First-principles data

| Formula | Symmetry | Case | Functional | Remark | Result |
|---|---|---|---|---|---|
| InVSe<sub>3</sub> | P2<sub>1</sub>/m, No. 11 | - | HSE06 hybrid DFT | - | calculated VBM–CBM gap 1.06 eV |
| MnSbS2 | R-3m | - | r2SCAN with spin–orbit coupling | - | orbital contribution to the Mn magnetic moment with spins oriented along the c axis 0.003 μ_B; orbital moment μ<sub>L</sub> of Mn for spins parallel to the a axis 0.004 μ_B |
| Nb2O2(SO4)3 | Pna21 | Ni on Nb's site, site 4a at 0.12 0.62 0.05, in the growth that favours it most | r2SCAN with HSE06 band edges | - | ΔH<sub>f</sub> (E<sub>F</sub> = E<sub>VBM</sub> + E<sub>g</sub>/2) 3.58 eV |
| Br4 I2 Pd1 Rb2 | I4/mmm | - | r2SCAN+rVV10 shifted to the HSE06 gap | - | optical absorption coefficient for vertical transitions at a wavelength of 589 nm 33 per μm |
| monoclinic RbTaO<sub>3</sub> | - | Hf dopant on a Ta site, site 4h at 0 0.19 0.5 | r2SCAN with HSE06 band edges | - | E(−1/0) - E<sub>VBM</sub> 1.17 eV; E<sub>CBM</sub> - E(−1/0) 3.96 eV |
| Ba<sub>2</sub>AuInTe<sub>5</sub> | Cmc2<sub>1</sub>, No. 36 | - | r2SCAN+rVV10 | - | principal component of the electric field gradient at the gold site 31.7 ×10²¹ V/m²; η<sub>Q</sub>(Au) 0.14; abs(C<sub>Q</sub>) for Au 420 MHz; highest Au NQR frequency 211 MHz |
| BaCa2VF8 | P2/m | - | r2SCAN with spin–orbit coupling | - | orbital moment μ<sub>L</sub> of V for spins parallel to [1 0 −0.27] -0.032 μ_B |
| Dy(IO<sub>3</sub>)<sub>3</sub> | P2<sub>1</sub>/c, No. 14 | O self-interstitial, in equilibrium with the phases into which the crystal would decompose | r2SCAN with HSE06 band edges | - | formation energy in the +4 charge state with the Fermi level at the valence band maximum -0.83 eV; formation energy in the +3 charge state with the Fermi level at the valence band maximum -1.06 eV; formation energy in the +2 charge state with the Fermi level at the valence band maximum -0.95 eV; formation energy in the +1 charge state with the Fermi level at the valence band maximum 0.23 eV |
| V5Ge3 | I4/mcm | - | r2SCAN with spin–orbit coupling | - | magnetocrystalline anisotropy K 0.13 MJ/m³; magnetic anisotropy ΔE 0.022 meV per magnetic atom |
| Ge3F8 | P21/c | Cl on F's site, site 4e at 0.02 0.56 0.36, in the growth that favours it most | r2SCAN+rVV10 with HSE06 band edges | - | formation energy in the +1 charge state with the Fermi level at the valence band maximum -0.42 eV |
| Tb5Au2Bi | I4/mcm | 197Au Mössbauer spectrum | r2SCAN meta-GGA | - | quadrupolar splitting for Au -1.83 mm/s; principal component of the electric field gradient at the gold site -16.0 ×10²¹ V/m²; η<sub>Q</sub>(Au) 0.70 |
| 3R-MoSe<sub>2</sub> | R3m, No. 160 | Mo self-interstitial | DD-RSH-CAM | further charges may be stable | E(+2/+3) - E<sub>VBM</sub> 0.17 eV; E<sub>CBM</sub> - E(+2/+3) 1.20 eV; E(+1/+2) - E<sub>VBM</sub> 0.57 eV; E<sub>CBM</sub> - E(+1/+2) 0.80 eV |
| 4H-SiC | - | Al–vacancy pair moving on the Si sublattice, q=-2, unpaired electrons: 3 | HSE06 hybrid DFT | The lowest form has the vacancy as far from the guest as the definition allows, so they may repel, and be kept together only by the definition; If the spin changes on the way, to 1 unpaired electrons, the barrier in r2SCAN could be as low as 3.64 eV; If the spin changes on the way, to 1 unpaired electrons, the barrier in HSE06 could be as low as 3.69 eV | 2D migration barrier in the (0 0 1) plane 3.80 eV; max. E<sub>TS</sub> over solute jumps 2.77 eV |
| PdPt<sub>2</sub>B | Cmcm, No. 63 | - | r2SCAN meta-GGA | - | principal component of the electric field gradient at the platinum site 8.37 ×10²¹ V/m²; η<sub>Q</sub>(Pt) 0.54 |
| NiIrCl6 | P-31c | - | r2SCAN+U+rVV10 | - | principal component of the electric field gradient at the iridium site 3.14 ×10²¹ V/m²; η<sub>Q</sub>(Ir) 0.00 |
| TmIrGe | Pnma, No. 62 | Ir-193 Mossbauer data | r2SCAN meta-GGA | - | quadrupolar splitting for Ir 2.49 mm/s; principal component of the electric field gradient at the iridium site 14.0 ×10²¹ V/m²; η<sub>Q</sub>(Ir) 1 |
| HfTiIr | Imma | - | r2SCAN meta-GGA | - | principal component of the electric field gradient at the iridium site -19.5 ×10²¹ V/m²; η<sub>Q</sub>(Ir) 0.22; abs(C<sub>Q</sub>) for Ir 385 MHz; highest Ir NQR frequency 194 MHz |
| AgCN<sub>4</sub>H<sub>4</sub> | P-1, No. 2 | - | r2SCAN+rVV10 and r2SCAN | - | m*<sub>pol</sub> (electron) 5.1 m₀ |
| Sc<sub>4</sub>Ir<sub>2</sub>ZnGa | R-3m, No. 166 | - | r2SCAN meta-GGA | - | principal component of the electric field gradient at the iridium site -0.28 ×10²¹ V/m²; η<sub>Q</sub>(Ir) 0.00; abs(C<sub>Q</sub>) for Ir 5.47 MHz; highest Ir NQR frequency 2.74 MHz |
| BaBi(PO4)2 | P-3 | - | r2SCAN meta-GGA | - | cell volume per atom 14.7 Å3/atom |
| Rh<sub>4</sub>Pt<sub>8</sub>In | C2/m, No. 12 | - | r2SCAN with spin–orbit coupling | - | orbital moment μ<sub>L</sub> of In for spins parallel to [1 0 −0.52] -0.003 μ_B; μ<sub>orb</sub> of In (spins ∥ b) -0.003 μ_B |
| CuAuSb4 | P21/c | - | r2SCAN meta-GGA | - | abs(C<sub>Q</sub>) for Au 21.5 MHz; highest Au NQR frequency 11.6 MHz |
| TlFeVS<sub>3</sub> | P2<sub>1</sub>/m, No. 11 | - | r2SCAN shifted to the HSE06 gap | - | calculated energy difference ΔE (absorption onset minus band gap) 0.11 eV; threshold energy for direct absorption of 10 per micrometer 1.54 eV; optical absorption coefficient for vertical transitions at a wavelength of 589 nm 18 per μm; maximum theoretical PV efficiency for a 0.5-micrometer-thick absorber (direct absorption only) 30.2 % |
| AgCoMnCl<sub>6</sub> | P-31c, No. 163 | - | r2SCAN meta-GGA | - | Weiss constant θ 99 K |